DFT results

- O-substituted BP (F-43m, P-site dopant fraction 3.12%, dopant concentration 1.3×10²¹ cm⁻³), periodic array of neutral dopants, at the undoped r2SCAN lattice, a competing form, site symmetry -43m: r²SCAN (remark: not checked against measurements) energy above the most stable configuration (3m site symmetry) 0.58 eV, mean O nearest-neighbour bond length 1.881 Å, deviation of the oxygen position from the ideal site 0.00 Å
- γ-InSe (R3m) with N on 6.25% of the Se sites (1.1×10²¹ cm⁻³), bulk layered crystal, periodic array of neutral dopants, site beside 3 In (in its layer's upper half, along z), at the undoped r2SCAN+rVV10 lattice, a competing form, moved to the site beside 3 In (in its layer's lower half, along z), site symmetry 3m: r2SCAN+rVV10 (remark: not checked against measurements) energy above the most stable configuration (3m site symmetry) 0.01 eV, mean N nearest-neighbour bond length 2.173 Å, deviation of the nitrogen position from the ideal site 0.65 Å, net magnetisation per impurity atom 0.98 μ_B
- R3m γ-InSe with 2% Si_In (Si concentration 3.4×10²⁰ cm⁻³), bulk layered crystal, periodic array of neutral dopants, site beside 3 Se and 1 In (in its layer's lower half, along z), at the undoped r2SCAN+rVV10 lattice, a competing form, moved to the site beside 3 Se and 1 In (in its layer's upper half, along z), site symmetry 3m: r2SCAN+rVV10 (remark: not checked against measurements) energy above the most stable configuration (3m site symmetry) 0.01 eV, mean Si nearest-neighbour bond length 2.420 Å, distance from Si to its closest neighboring atom 2.341 Å, longest Si nearest-neighbor bond length 2.658 Å, deviation of the silicon position from the ideal site 0.04 Å